DFT results

formula, system, functional, remark, net Pt growth per cycle (100 °C) [atoms/nm²], net Si growth per cycle (100 °C) [atoms/nm²]
"PtSi thermal ALD (PtCl₂(CO)₂ → SiH₃Cl pulse sequence) on PtSi(011) (Si-terminated, b < a < c)", "doses: 10 Pa for 2 s then 100 Pa for 10 s, with 5 s purges", a mean-field microkinetic model on r2SCAN+rVV10//rev-vdW-DF2 (worse than guessing on published processes), "this model missed its lab check; growth from the precursor alone may be false; the model has no sink for the precursor's carbon, so any that stays limits growth; some by-products' volatility is assumed; saturation is unsure, as dense layers rebuild the surface; no growth of PtSi, with solid C favoured; that may be false, as this functional puts deposition too far uphill", 0.00, 0.00